DD-r2SCAN run on beta-silicon nitride, Si–H defect pair (Si_N–Hᵢ), on N bonded to 3 Si at 1.74 Å on average, magnetization 1 μB per cell at charge -1 and 0 μB per cell at charge -2, not the lowest-energy form at charge -1 (remark: one charge is never the lowest (negative U); the pair isn't bound at some charges; such values missed their lab check) finished: classical (Franck-Condon) emission energy for radiative electron capture at charge -1 = 1.42 eV, vertical optical ionization energy, electron to the conduction band, initial charge state -2 = 4.01 eV, photon energy of vertical emission on hole capture at charge -2, if radiative = 2.94 eV, vertical photoionization energy for hole emission from charge state -1 = 5.53 eV
LAK on r2SCAN geometries run on amorphous 3:1:2 indium-gallium-zinc oxide, In atom (bonded to 5 O; 3.76 Å from the defect) at interstitial H (charge +1; as a hydroxyl; nearest metals In at 2.4 Å, In at 2.4 Å, Ga at 2.4 Å, Zn at 2.6 Å and Zn at 3.2 Å) (remark: such values missed their lab check, which had only other elements; a learned potential made the glass) finished: ¹¹⁵In C_Q = 109 MHz
rev-vdW-DF2 run on reaction Hf(N(CH3)2)2(NH2)(Cp)* + H* → Hf(N(CH3)2)(NH2)(Cp)* + HN(CH3)2* on Hf/N-terminated HfN(100) (remark: this method puts whole depositions too far uphill) finished: ΔEr (each adsorbed species calculated separately) = 0.24 eV
HSE06 ΔSCF on r2SCAN+rVV10 geometries run on bare, unpassivated (1̄11) surface of the monoclinic polymorph of ZrO₂, F atom (bonded to 2 Zr of the surface) of the adsorbed product of the step WF5* → WF4* + F* (earlier: WF6 dissociates at its bond to F), surface concentration Γ = 0.75 nm⁻² (remark: its lab check passed, but had no case like this; the product may have lower forms) finished: F 1s core-level binding energy (CLBE, from the surface's pre-adsorption vacuum level, aligned to one measured peak) = 690.04 eV
r2SCAN ΔSCF on r2SCAN+rVV10 geometries run on Pt(111)-(2×2)-O (θ = 1/4, fcc sites), Pt atom (in C9H15Pt; bonded to 8 C) of the adsorbed product of the step Pt(MeCp)Me3 → C9H15Pt* + H* (Pt(MeCp)Me3 dissociates at a C-H bond of the ring's methyl), surface concentration Γ = 0.94 nm⁻² (remark: not checked against measurements; the program warned about the relaxation's electronic state; the product may have lower forms; less sure for a transition metal in a compound) finished: core-level Pt 4f7/2 binding-energy shift (relative to Pt bonded to 8 C in gaseous Pt(MeCp)Me3, after adding the adsorbate-free surface's work function) = -0.05 eV, initial-state part of the Pt 4f7/2 shift (relative to Pt bonded to 8 C in gaseous Pt(MeCp)Me3, after adding the adsorbate-free surface's work function) = 2.16 eV, final-state (screening) part of the Pt 4f7/2 shift (relative to Pt bonded to 8 C in gaseous Pt(MeCp)Me3, after adding the adsorbate-free surface's work function) = -2.21 eV
rev-vdW-DF2 run on reaction TiCpCl3* → TiCpCl2* + Cl* on Al-terminated γ-TiAl(110) precovered with 6.6 H per nm², surface cell area 1.37 nm² (remark: this method missed its lab check on clean surfaces' barriers; counts from the reactant's rearranged layer; the top may be too high, as its layer is in a higher form than the reactant's) finished: ETS − E(gas-phase reactant) = -1.65 eV
r²SCAN run on 3C-silicon carbide, P–vacancy defect pair (P_Si–Va_Si), lowest-energy structure taken separately for each charge (remark: the spin is unsure; not checked against measurements) finished: defect relaxation volume for q = 0 = -0.2 Å3, biaxial strain coefficient of the defect formation energy ((001) plane, tensile positive), lowest value over all orientations, charge state 0 = -15 meV/%, largest (most positive or least negative) strain derivative of the formation energy among defect orientations, (001) biaxial tension, q = 0 = 13 meV/%, rate of change of the formation energy with uniaxial-stress tensile strain along [110], q = 0, lowest value over orientations = -17 meV/%, dE_f/dε for uniaxial stress ∥ [110] (ε > 0 in tension, q = 0, max. over orientations) = 8 meV/%
HSE06 on r2SCAN geometries run on amorphous 4:1:1 indium-gallium-zinc oxide, O atom (bonded to 1 In, 1 Ga and 2 Zn; 3.78 Å from the defect) at interstitial H (charge -1; as H on metal; nearest metals Ga at 1.6 Å, Zn at 1.8 Å, In at 2.5 Å, Zn at 2.7 Å and Ga at 3.1 Å) (remark: such values missed their lab check; a learned potential made the glass; usually not the lowest form at this charge; includes a lasting rearrangement of the glass) finished: nuclear quadrupole coupling constant C_Q of ¹⁷O = -3.34 MHz
PBEsol ΔSCF on r2SCAN+rVV10 geometries run on Si0.5Ge0.5(100)-(2×1), with one Cl on each dimer atom, F atom (in FN; bonded to N) of reacted NF3 (split into FN (on Ge and Si), F (on Si) and F (on Ge)), coverage 0.82 per nm² (remark: not checked against measurements; one random arrangement of the alloy; other products may be lower; less sure, as electrons probably drifted into a level that the hole pulls down) finished: F 1s XPS chemical shift referenced to the F atom bonded to N in the free NF₃ molecule = -3.89 eV
PBEsol ΔSCF on r2SCAN+rVV10 geometries run on hydroxylated m-HfO₂(1̄11) slab with 2.3 singly coordinated and 2.3 bridge-bonded OH groups per nm² of surface, Hf atom (bonded to 12 C) of intact adsorbed HfCp2Me2, surface concentration Γ = 0.76 nm⁻² (remark: its lab check passed, but had no case like this; its calibration, in a metal, may not carry over; less sure for a transition metal in a compound) finished: Hf 4f7/2 core-level binding energy (CLBE, from the surface's pre-adsorption vacuum level, aligned to one measured peak) = 20.77 eV
harmonic transition-state theory on rev-vdW-DF2 run on reaction Ni(acac)2* + H* → Ni(acac)* + Hacac* on Ni/Si-terminated NiSi(010) (axes b < a < c), Hacac: acetylacetone (enol), acac: acetylacetonate (remark: this method missed its lab check on barriers; the surface itself rearranges; a lower minimum lies just before the saddle; only an estimate, as no saddle converged) finished: common logarithm of the rate constant of the forward reaction in s⁻¹ per site, at 200 °C and unit coverages = 1.3, common logarithm of the rate constant of the forward reaction in s⁻¹ per site, at 300 °C and unit coverages = 3.3, common logarithm of the rate constant of the forward reaction in s⁻¹ per site, at 400 °C and unit coverages = 4.6
transition-state theory on r2SCAN+rVV10 run on diamond(111), with one H on each top C atom, reaction C-H* + ZnEt2 → C-ZnEt* + C2H6 (ligand exchange on a hydrogen-ended surface), 0.88 nm² cell (remark: not checked against measurements) finished: log10 of the surface reaction rate constant in s⁻¹, starting from the adsorbed state, at 300 °C = -9.7, log10 of the surface reaction rate constant in s⁻¹, starting from the adsorbed state, at 400 °C = -6.4
HSE06 on r2SCAN geometries run on amorphous ternary oxide containing indium and gallium in a mole ratio of 1 to 2, In atom (bonded to 5 O; 3.53 Å from the defect) at interstitial H (charge -1; as H on metal; nearest metals Ga at 1.5 Å, Ga at 2.8 Å, Ga at 3.0 Å, Ga at 3.3 Å and In at 3.4 Å) (remark: such values missed their lab check, which had only other elements; a learned potential made the glass; usually not the lowest form at this charge) finished: ¹¹⁵In C_Q = -232 MHz
HSE run on an O vacancy with added F near the interface of Al2O3 on GaN(0001), 4.8 Å into the amorphous Al2O3 from interface 1, the Ga face, (0001), of GaN against Al2O3 (remark: one site in one model; not checked against measurements) finished: detachment energy of fluorine as a free atom, with the charge state staying at +1 = 7.29 eV, energy gain on capture of a neutral F atom from vacuum (Fermi level at the GaN conduction-band minimum, positive if exothermic) = 5.66 eV
optB88-vdW//rev-vdW-DF2 run on reaction Mo(N(CH3)2)4* → Mo(CH3NCH2)(N(CH3)2)3* + H* on Si-terminated Mo5Si3(110) (remark: this method puts whole depositions too far uphill) finished: ΔEr (each adsorbed species calculated separately) = -0.29 eV
rev-vdW-DF2 run on decomposition of SiI₃* into SiI₂* and I* over Si/Ti-terminated TiSi₂(131) in the C54 phase (lattice constants ordered a < b < c) finished: dTS(I-Si), breaking bond = 3.16 angstrom, ν‡ (magnitude of the imaginary frequency, fixed slab) = 55 cm⁻¹, transition-state net Bader charge of the adsorbate = -0.81 e, ZPE correction to the forward barrier = -0.01 eV